Calculated properties

[DFT-PBEsol] HfSnO4 (space group P21/m): lattice constant a = 5.437 Å, lattice constant b = 3.445 Å, lattice constant c = 7.529 Å, density = 8.673 g/cm³, mean distance to the nearest neighbour = 2.038 Å, β of the conventional cell = 101.2 °